Computed values

Calculations on chalcopyrite magnesium germanium arsenide (110)/cubic potassium hexachloroplatinate (100) with r2SCAN+rVV10 yield a W<sub>sep</sub> of 0.237 J/m2, a minimum atom–atom distance between film and substrate of 2.48 Å and an interface dipole barrier of 1.32 eV.

With r2SCAN+rVV10, we obtain for P63mc BeO(10-10) on Fm-3m CaSe(100) a W<sub>sep</sub> of 1.14 J/m2, a minimum atom–atom distance between film and substrate of 2.36 Å and an interface dipole barrier of 0.452 eV.

Calculations on cubic Li<sub>2</sub>AgSb (110) on cubic Ge (110) with r2SCAN+rVV10 yield a W<sub>sep</sub> of 1.30 J/m2, a minimum atom–atom distance between film and substrate of 2.56 Å and an interface dipole barrier of -0.697 eV.

Calculations on R3c Ag3AsS3(11-20) on P42/mnm MgF2(110) with r2SCAN+rVV10 yield a W<sub>sep</sub> of 0.596 J/m2, a minimum atom–atom distance between film and substrate of 2.39 Å and an interface dipole barrier of -0.318 eV.